DFT results

| crystal | space group | theory | volume [Å³ per atom] |
|---|---|---|---|
| hexagonal PtPd | P$\bar{6}$m2, No. 187 | DFT (PBEsol) | 15 |